B2 RuAl (Pm-3m), (310) surface by r2SCAN meta-GGA => WF 4.2 eV
CeNiTeO6(110) (P42nm) by r²SCAN+U => ionization energy 6.8 eV
HfIrGe (Pnma) by Eliashberg theory (on r²SCAN's linear response, with PBEsol's spin-orbit correction) => γ (r2SCAN, with SOC correction if any) 8.45 mJ/(mol K²), anisotropic Migdal–Eliashberg critical temperature Tc (r²SCAN, SOC-corrected where applicable) 8.1 K, r2SCAN e-ph coupling parameter λ (incl. SOC correction, if any) 1.02, superconducting critical temperature Tc (isotropic Migdal–Eliashberg, r2SCAN, with any spin–orbit coupling correction) 7.9 K, r2SCAN pairing gap variation over the Fermi surface, with spin-orbit correction if any 18 %, r2SCAN London penetration depth λL in the clean limit, including any SOC correction 107 nm
NaAu3O4 (Pm-3n) by r2SCAN meta-GGA => volumetric mass density 10.82 g/cm³, energy relative to competing phases 32 meV/atom, E_coh per atom 3.32 eV per atom, electronic density of states at the Fermi level N(EF) 0.33 per eV per atom
Cd2SeS (I-42d) by HSE06+D3 => ΔHf -0.7 eV per atom
Hf2MoIr (Fm-3m) by r2SCAN meta-GGA => r.m.s. velocity on the Fermi surface 4.02 10⁵ m/s, a-axis plasma frequency 5.36 eV, plasma frequency for light polarized along b 5.36 eV, plasma frequency ωp along c 5.36 eV
CrSbO4 (chromium antimonate) (I41md), (110) slab by r2SCAN meta-GGA => surface energy γ 1.6 J/m2
Mn3WO6 (R-3) by Boltzmann equation in r²SCAN+U => fraction of the lattice thermal conductivity from wave-like tunneling at 300 K in r2SCAN with a Hubbard U correction 32.72 %, r2SCAN+U average phonon linewidth-to-frequency ratio at 300 K 6.0 %
Pt7Cu5 (Pmm2) by r2SCAN meta-GGA => ΔHf -0.1 eV per atom
Gd3FeO6 (Cmc21) by r²SCAN+rVV10 (remark: the magnetic order is undecided) => net magnetic moment μ 0.9 μB/atom
Zr4GeC3 (P63/mmc) by r2SCAN meta-GGA => ΔHf -1.0 eV per atom
wurtzite cadmium sulphide, temperature: 900, bands: hse06, carriers: holes, doping: 19 by strained cells' levels (r²SCAN, without spin-orbit coupling) => hole deformation potential 1.6 eV